| formula | symmetry | system | functional | remark | result |
|---|---|---|---|---|---|
| monoclinic In1 S3 Sb1 | P2₁/m | - | DFT-PBEsol | without LO-TO splitting | highest optical phonon frequency at Γ 289 1/cm |
| trigonal Mg1 Pb2 Se3 | P3̄m1 | -2.4% (0001) biaxial strain | DFT-r2SCAN | - | CBM effective mass 0.25 m0 |
| Zr3MoS4Se2Te2 | P1 | - | HSE06+D3(BJ) | doubtful: it includes the strain energy of another functional's geometry | alloy formation enthalpy from the Cm parent compounds Mo₂S₂SeTe and Zr₂S₂SeTe 59.64 meV/atom |
| FeTeSe | Pmn21 | - | DFT-PBEsol | - | bulk modulus B0 122 GPa |
| monoclinic Ge1 Pd1 S4 | P2/m | - | rVV10 | without LO-TO splitting | highest optical phonon frequency at Γ 334 1/cm |
| trigonal Br6 Cs2 Li1 Rh1 | P3̄m1 | - | DFT-PBEsol | - | volume per atom 30.4 Å³ per atom |
| trigonal Co1 Mg3 Mn6 O16 | P3m1 | - | DFT-HSE06 | not the ground state | magnetic moment 0.81 Bohr magnetons per atom |
| tetragonal La1 Pt2 Sc1 Zn1 | I4̄m2 | - | DFT-r2SCAN | - | DOS near EF (about ±0.2 eV) 0.675 states/eV per atom; orientationally averaged unscreened plasma frequency 3.763 eV; ab-plane unscreened plasma frequency 3.892 eV; Drude plasma energy ħω_p along the c axis 3.490 eV; directionally averaged resistivity–mean free path product 14.43 10⁻¹⁶ Ω m²; ab-plane ρ × λ 13.03 10⁻¹⁶ Ω m² |
| orthorhombic C3 Hf2 Mo2 N1 | Pmmm | - | PBEsol+DMFT | - | max. long-lived d moment (PM state) 0.147 Bohr magnetons; maximum instantaneous local moment of a d shell 1.735 Bohr magnetons; quasiparticle mass enhancement factor m*/mb 1.126 |
| tetragonal ordered MgS₀.₂₅Se₀.₅Te₀.₂₅ | P4̄m2 | [110] axis strained uniaxially by -0.8% | PET-OMat-S (machine-learned potential) | - | E_strain 0.139 meV/atom; axial stress under uniaxial loading (tensile positive) -0.213 GPa |
| HfZrPd2 | Pmmm | - | DFT-PBEsol | - | minimum optical phonon frequency ω_min at the Γ point (imaginary modes negative) 93.52 1/cm |
| monoclinic ordered Cs₀.₂₅Na₀.₂₅K₀.₅I | P2/m | - | SevenNet-l3i5 (machine-learned potential) | - | volume per atom 47.2 Å³ per atom |